CdHgZn2Cl8, 2D slab; DFT-PBE; enthalpy of mixing from the two-dimensional end members CdZnCl4 and HgZnCl4 of the same structure type 0.678 meV atom⁻¹